DFT results

r²SCAN+rVV10 with HSE06 band edges predicts that P6/mmm YCo5(10-10) on Pnma Ca2Si(001) (remark: this method failed a lab check: a barrier's change between two metals on one substrate) has an electron injection barrier of 0.78 eV and a hole injection barrier of -0.10 eV.
r²SCAN+rVV10 gives F-43m LiAlGe(110) on P63/mmc BN(0001) a work of separation W_sep of 0.28 J m-2, a shortest interatomic distance across the interface of 3.09 Å and an interface dipole Δ of 0.45 eV.
r²SCAN+rVV10 predicts that hexagonal C(0001) on top of ZrGe₂(021) has a work of separation W_sep of 0.33 J m-2, a shortest interatomic distance across the interface of 3.30 Å and a CPD of -0.34 eV.
HSE06+SOC gives the Hg₀.₅₆₂₅Cd₀.₃₁₂₅Mg₀.₁₂₅S₀.₃₇₅Se₀.₆₂₅–MgSe heterointerface on InP(001) a band offset CBM(second layer) − CBM(first layer) of 1.789 eV, a band offset VBM(first layer) − VBM(second layer) of 0.922 eV, a calculated E_g(first layer) of 0.813 eV and a calculated E_g(second layer) of 3.524 eV.
HSE06+SOC predicts that the InP–InAs₁₋ₓPₓ (x = 0.3125) heterointerface on AlP₀.₃₁₂₅Sb₀.₆₈₇₅(001) has a band offset CBM(second layer) − CBM(first layer) of -0.326 eV, a band offset VBM(first layer) − VBM(second layer) of -0.334 eV, a calculated E_g(first layer) of 1.278 eV and a calculated E_g(second layer) of 0.619 eV.
r²SCAN+rVV10 gives Pnma TiSi(210) on I41/a ZrGeO4(001) a shortest interatomic distance across the interface of 1.99 Å and an interface dipole Δ of 0.26 eV.
r²SCAN+rVV10 gives Fd-3m LaMg2(100) on F-43m InP(110) (remark: this method failed a lab check: work of separation) a work of separation W_sep of 2.38 J m-2.
r²SCAN predicts that a film of Pt₂Si on Si(110), with interfacial Se has a specific interface energy γ_i of 0.49 J m-2.